Crystal; Space group; Theory; Result
rhombohedral La₆RuRh₂Pd; No. 146; r2SCAN; "electrons per atom (filled shells, Rh 4d) 8.4; band centre from the Fermi level (filled shells, Rh 4d) -2.60 eV; electrons per atom (filled shells, Pd 4d) 9.2; band centre from the Fermi level (filled shells, Pd 4d) -3.63 eV"
cubic FeIrP; No. 216; r2SCAN; "electrons per atom (filled shells, Fe 3d) 6.8; band centre from the Fermi level (filled shells, Fe 3d) -2.32 eV; electrons per atom (filled shells, Ir 5d) 8.0; band centre from the Fermi level (filled shells, Ir 5d) -3.69 eV; electrons per atom (filled shells, P 3p) 3.6; band centre from the Fermi level (filled shells, P 3p) -6.21 eV"
monoclinic LiNpSn₂Br₈; No. 10; r2SCAN+U; "electrons per atom (filled shells, Br 4p) 5.4; band centre from the valence band top (filled shells, Br 4p) -2.57 eV"
triclinic AgCd₂(PO₄)₂; No. 2; r2SCAN; "electrons per atom (filled shells, Ag 4d) 9.4; band centre from the valence band top (filled shells, Ag 4d) -3.15 eV; electrons per atom (filled shells, Cd 4d) 9.9; band centre from the valence band top (filled shells, Cd 4d) -6.77 eV; electrons per atom (filled shells, P 3p) 1.0; band centre from the valence band top (filled shells, P 3p) -5.59 eV"
tetragonal ThFe₄Al₈; No. 139; r2SCAN; "electrons per atom (filled shells, Th 6d) 3.2; band centre from the Fermi level (filled shells, Th 6d) -2.83 eV; electrons per atom (filled shells, Th 5f) 0.6; band centre from the Fermi level (filled shells, Th 5f) -1.47 eV; electrons per atom (filled shells, Fe 3d) 6.9; band centre from the Fermi level (filled shells, Fe 3d) -2.18 eV"
monoclinic Np₂Tc₃Ge₄; No. 14; r2SCAN; "electrons per atom (filled shells, Ge 4s) 1.3; band centre from the Fermi level (filled shells, Ge 4s) -9.15 eV; electrons per atom (filled shells, Ge 4p) 2.6; band centre from the Fermi level (filled shells, Ge 4p) -3.38 eV"
orthorhombic Ba₃Ag₄As₄; No. 71; r2SCAN+rVV10; "electrons per atom (filled shells, As 4p) 4.4; band centre from the Fermi level (filled shells, As 4p) -2.54 eV"
Cs2SnP2; Ibam; r2SCAN+rVV10; "electrons per atom (filled shells, Cs 5p) 5.9; band centre from the valence band top (filled shells, Cs 5p) -9.22 eV; electrons per atom (filled shells, Sn 5s) 1.2; band centre from the valence band top (filled shells, Sn 5s) -7.78 eV; electrons per atom (filled shells, Sn 5p) 2.3; electrons per atom (filled shells, P 3p) 4.2"
orthorhombic TiFeAs; No. 62; r2SCAN; "electrons per atom (filled shells, Ti 3d) 3.1; band centre from the Fermi level (filled shells, Ti 3d) -2.26 eV; electrons per atom (filled shells, Fe 3d) 6.8; band centre from the Fermi level (filled shells, Fe 3d) -2.93 eV; electrons per atom (filled shells, As 4s) 1.5; band centre from the Fermi level (filled shells, As 4s) -12.82 eV"
hexagonal LaCu₃Au₂; No. 191; r2SCAN; "electrons per atom (filled shells, La 5d) 2.3; band centre from the Fermi level (filled shells, La 5d) -3.11 eV; electrons per atom (filled shells, La 4f) 0.2; band centre from the Fermi level (filled shells, La 4f) -2.89 eV; electrons per atom (filled shells, Cu 3d) 9.8; band centre from the Fermi level (filled shells, Cu 3d) -2.80 eV"
cubic ThRu₃C; No. 221; r2SCAN; "electrons per atom (filled shells, Th 6d) 2.6; band centre from the Fermi level (filled shells, Th 6d) -3.12 eV; electrons per atom (filled shells, Th 5f) 0.7; band centre from the Fermi level (filled shells, Th 5f) -2.10 eV; electrons per atom (filled shells, Ru 4d) 7.0; band centre from the Fermi level (filled shells, Ru 4d) -2.64 eV"
tetragonal LaNiRhGe₂; No. 119; r2SCAN; "electrons per atom (filled shells, Rh 4d) 8.3; band centre from the Fermi level (filled shells, Rh 4d) -2.94 eV; electrons per atom (filled shells, Ge 4s) 1.4; band centre from the Fermi level (filled shells, Ge 4s) -9.18 eV; electrons per atom (filled shells, Ge 4p) 2.9; band centre from the Fermi level (filled shells, Ge 4p) -3.34 eV"
Rh4ZnGe2; P4/mmm; r2SCAN; "electrons per atom (filled shells, Ge 4p) 2.8; band centre from the Fermi level (filled shells, Ge 4p) -4.34 eV"
rhombohedral TlIrF₆; No. 148; r2SCAN; "electrons per atom (filled shells, F 2p) 5.5; band centre from the valence band top (filled shells, F 2p) -4.37 eV"
D022-TiGa₃; -; r2SCAN; "electrons per atom (filled shells, Ti 3d) 3.1; band centre from the Fermi level (filled shells, Ti 3d) -1.58 eV; electrons per atom (filled shells, Ga 4s) 1.0; band centre from the Fermi level (filled shells, Ga 4s) -6.33 eV; electrons per atom (filled shells, Ga 4p) 2.1; band centre from the Fermi level (filled shells, Ga 4p) -3.91 eV"
BaSr2Ga4; Immm; r2SCAN; "electrons per atom (filled shells, Ba 5p) 6.0; band centre from the Fermi level (filled shells, Ba 5p) -13.44 eV; electrons per atom (filled shells, Ga 4s) 1.3; band centre from the Fermi level (filled shells, Ga 4s) -5.94 eV; electrons per atom (filled shells, Ga 4p) 2.7; band centre from the Fermi level (filled shells, Ga 4p) -1.65 eV"
Sc2Ta4C3P3; C2/c; r2SCAN; "electrons per atom (filled shells, Sc 3d) 2.0; electrons per atom (filled shells, Ta 5d) 3.8; electrons per atom (filled shells, C 2p) 3.4; band centre from the Fermi level (filled shells, C 2p) -3.90 eV; electrons per atom (filled shells, P 3p) 3.8; band centre from the Fermi level (filled shells, P 3p) -3.51 eV"
cubic RhAl₂; No. 227; r2SCAN; "electrons per atom (filled shells, Rh 4d) 8.5; band centre from the Fermi level (filled shells, Rh 4d) -3.25 eV; electrons per atom (filled shells, Al 3p) 2.1; band centre from the Fermi level (filled shells, Al 3p) -4.17 eV"
orthorhombic Pt₂CuB; No. 63; r2SCAN; "electrons per atom (filled shells, Pt 5d) 8.9; band centre from the Fermi level (filled shells, Pt 5d) -4.13 eV; electrons per atom (filled shells, Cu 3d) 9.7; band centre from the Fermi level (filled shells, Cu 3d) -2.85 eV; electrons per atom (filled shells, B 2p) 2.5; band centre from the Fermi level (filled shells, B 2p) -5.68 eV"
rhombohedral Sc₈SiAs₃Te₄; No. 166; r2SCAN; "electrons per atom (filled shells, Sc 3d) 1.8; band centre from the Fermi level (filled shells, Sc 3d) -2.83 eV; electrons per atom (filled shells, Si 3p) 3.4; band centre from the Fermi level (filled shells, Si 3p) -2.22 eV; electrons per atom (filled shells, As 4s) 1.6; band centre from the Fermi level (filled shells, As 4s) -11.47 eV"
hexagonal Sc₂Ru₃Si; No. 194; r2SCAN; "electrons per atom (filled shells, Sc 3d) 1.8; band centre from the Fermi level (filled shells, Sc 3d) -1.99 eV; electrons per atom (filled shells, Ru 4d) 7.4; band centre from the Fermi level (filled shells, Ru 4d) -2.66 eV; electrons per atom (filled shells, Si 3p) 2.8; band centre from the Fermi level (filled shells, Si 3p) -3.99 eV"
RaMn2O3; Immm; r2SCAN+U; "electrons per atom (filled shells, Mn 3d) 5.2; band centre from the valence band top (filled shells, Mn 3d) -2.80 eV; electrons per atom (filled shells, O 2p) 5.3; band centre from the valence band top (filled shells, O 2p) -3.26 eV"
RbK3Mo2O8; P-3m1; r2SCAN; "electrons per atom (filled shells, O 2p) 4.9; band centre from the valence band top (filled shells, O 2p) -1.22 eV"
Pr(HSeO3)(SeO3); Pca21; r2SCAN+rVV10; "electrons per atom (filled shells, Pr 5d) 1.1; band centre from the valence band top (filled shells, Pr 5d) -3.20 eV; electrons per atom (filled shells, H 1s) 0.3; band centre from the valence band top (filled shells, H 1s) -7.28 eV; electrons per atom (filled shells, Se 4p) 2.1; band centre from the valence band top (filled shells, Se 4p) -4.77 eV"